cubic BaPbO3 (Pm-3m): calculated and measured properties

### Density
| source | value | notes |
|---|---|---|
| DFT-LDA | 8.474 g/cm³ | calculated |
| r²SCAN+rVV10 | 8.34 g/cm³ | calculated |
| DFT (PBE) | 7.924 g/cm³ | calculated |
| DFT (r2SCAN) | 8.24 g/cm³ | calculated |
| DFT (PBEsol) | 8.241 g/cm³ | calculated |
| experiment | 8.3 g/cm³ | perovskite |

### Lattice constant a
| source | value | notes |
|---|---|---|
| DFT (PBEsol) | 4.293 Å | calculated |
| DFT (PBE) | 4.343 Å | calculated |
| DFT-LDA | 4.252 Å | calculated |
| DFT (r2SCAN) | 4.292 Å | calculated |
| experiment | 4.273 Å | cubic perovskite |